Computed values

Task: estimate the DFT-PBEsol result for Ti₄Cr [I4/m, No. 87].
Answer: lowest optical phonon at the zone centre (negative if imaginary) 63.15 cm⁻¹

Q: What does DFT (LDA) give for YV₂Sn₂ [I4/mmm, No. 139]?
A: The lowest optical phonon at the zone centre (negative if imaginary) is 59.41 cm⁻¹.

Task: estimate the DFT-r2SCAN result for WSi [P4/nmm, No. 129] (+2% [100] uniaxial strain, lateral dimensions fixed).
Answer: lowest optical phonon at the zone centre (negative if imaginary) 166.9 cm⁻¹

Task: estimate the DFT-PBEsol result for ZrAuCu₂ [Pmm2, No. 25].
Answer: lowest optical phonon at the zone centre (negative if imaginary) 103.0 cm⁻¹, electron-phonon coupling constant λ 0.426 and electrons' mean free path at 300 K 5.934 nm

Task: estimate the EAM (force field) result for Zr₂PdAu₃Al₂ [P3m1, No. 156].
Answer: lowest optical phonon at the zone centre (negative if imaginary) 44.77 cm⁻¹

Q: What does DFT-r2SCAN give for Pt₅In [P6̄2m, No. 189] ((0001)-plane biaxial strain: +1.6%, cell clamped out of plane)?
A: The lowest optical phonon at the zone centre (negative if imaginary) is 50.79 cm⁻¹.

Task: estimate the rVV10 result for HfPt₂Se₄Te₂ [P3̄m1, No. 164].
Answer: lowest optical phonon at the zone centre (negative if imaginary) 20.77 cm⁻¹

Task: estimate the SevenNet-0 (machine-learned potential) result for Cu₂CdVS₂Se₂ [Fmm2, No. 42] (at the lattice parameters of Cu₂CdSnS₂Se₂).
Answer: lowest optical phonon at the zone centre (negative if imaginary) 51.74 cm⁻¹

Task: estimate the DFT-PBEsol result for MnVF₆ [R3̄, No. 148].
Answer: lowest optical phonon at the zone centre (negative if imaginary) 102.9 cm⁻¹

Task: estimate the DFT-r2SCAN result for Zr3MnO [Pm-3m] (-2% uniaxial strain along [110]).
Answer: lowest optical phonon at the zone centre (negative if imaginary) 141.1 cm⁻¹

Q: What does GFN1-xTB (tight binding) give for 1T-niobium diselenide?
A: The lowest optical phonon at the zone centre (negative if imaginary) is 102.8 cm⁻¹.

Q: What does DFT-r2SCAN give for MnPt₈ [I4/mmm, No. 139] (+6.75% [100]/[001] shear strain)?
A: The lowest optical phonon at the zone centre (negative if imaginary) is 88.62 cm⁻¹.

Task: estimate the rVV10 result for TeSe₃O₈ [Ama2, No. 40] (under uniaxial strain of -1% in the [010] direction).
Answer: lowest optical phonon at the zone centre (negative if imaginary) -30.24 cm⁻¹

Task: estimate the BEEF-vdW result for TlRbSe [F4̄3m, No. 216].
Answer: lowest optical phonon at the zone centre (negative if imaginary) 56.83 cm⁻¹

Task: estimate the DFT-r2SCAN result for Sc₂Zr₂FeRuCo₂ [I4mm, No. 107] (under biaxial strain of +2.4% in the (001) plane).
Answer: lowest optical phonon at the zone centre (negative if imaginary) 108.8 cm⁻¹

Task: estimate the r²SCAN+D3(BJ) result for InAlSe₃ [C2/m, No. 12] (3 GPa).
Answer: lowest optical phonon at the zone centre (negative if imaginary) 42.13 cm⁻¹

Q: What does MACE-MPA-0 (machine-learned potential) give for ordered In₀.₄Ga₀.₂Al₀.₄P [I4̄m2, No. 119]?
A: The lowest optical phonon at the zone centre (negative if imaginary) is 60.10 cm⁻¹.

Task: estimate the DFT-HSE06 result for InAl₂NAs₂ [Immm, No. 71].
Answer: lowest optical phonon at the zone centre (negative if imaginary) 67.84 cm⁻¹

Q: What does PET-OMAD-S (machine-learned potential) give for RbAsTe2 [R3m]?
A: The lowest optical phonon at the zone centre (negative if imaginary) is 49.08 cm⁻¹.

Task: estimate the DFT-r2SCAN result for MgIr₂Sn₂ [P3̄m1, No. 164] (under biaxial strain of -0.75% in the (112̄0) plane).
Answer: lowest optical phonon at the zone centre (negative if imaginary) 76.34 cm⁻¹

Q: What does AM05 give for Cs₂SeN₂ [R3̄m, No. 166]?
A: The lowest optical phonon at the zone centre (negative if imaginary) is 57.98 cm⁻¹.

Q: What does DFT-PBEsol give for Cs2LiBiCl6 [Fm-3m]?
A: The lowest optical phonon at the zone centre (negative if imaginary) is 25.47 cm⁻¹.

Q: What does MACE-MPA-0 (machine-learned potential) give for Y₃Ir₂Pd [P4/mmm, No. 123]?
A: The lowest optical phonon at the zone centre (negative if imaginary) is 58.03 cm⁻¹.

Q: What does rVV10 give for Pd₃TeS₃Se₂ [Cm, No. 8]?
A: The lowest optical phonon at the zone centre (negative if imaginary) is 76.08 cm⁻¹.

Task: estimate the DFT-HSE06 result for LaCuGa₂Al₄ [P4/mmm, No. 123].
Answer: lowest optical phonon at the zone centre (negative if imaginary) 76.00 cm⁻¹

Q: What does rVV10 give for C6N6O3 [P63/m] (at 2 GPa)?
A: The lowest optical phonon at the zone centre (negative if imaginary) is 75.65 cm⁻¹.

Q: What does DFT-r2SCAN give for Sr₂CaSe₃ [P3̄m1, No. 164]?
A: The lowest optical phonon at the zone centre (negative if imaginary) is 79.94 cm⁻¹, the mean lattice thermal conductivity at 300 K is 8.191 W/(m K), the lattice thermal conductivity across the c axis at 300 K is 8.243 W/(m K), the lattice thermal conductivity along the c axis at 300 K is 8.087 W/(m K) and the mean lattice thermal conductivity at 300 K with a single isotope of each element is 8.623 W/(m K).

Q: What does r²SCAN+D3(BJ) give for CuAlSe2 [R3m]?
A: The lowest optical phonon at the zone centre (negative if imaginary) is 50.16 cm⁻¹, the mean lattice thermal conductivity at 300 K is 4.168 W/(m K) and the mean lattice thermal conductivity at 300 K with a single isotope of each element is 4.209 W/(m K).

Q: What does PET-OMat-S (machine-learned potential) give for RbAu₃Si [R3m, No. 160] (under biaxial strain of +1.5% in the (112̄0) plane)?
A: The lowest optical phonon at the zone centre (negative if imaginary) is 31.39 cm⁻¹.

Task: estimate the DFT-PBEsol result for ordered CoGeS₀.₅Te₁.₅ [R3m, No. 160].
Answer: lowest optical phonon at the zone centre (negative if imaginary) 26.22 cm⁻¹

Task: estimate the DFT (LDA) result for Fe2AlSi [P4/mmm] (-2.4% biaxial strain in the (100) plane).
Answer: lowest optical phonon at the zone centre (negative if imaginary) 231.1 cm⁻¹

Q: What does DFT-HSE06 give for magnesium hexafluorozirconate [R3̄, No. 148]?
A: The lowest optical phonon at the zone centre (negative if imaginary) is 31.97 cm⁻¹.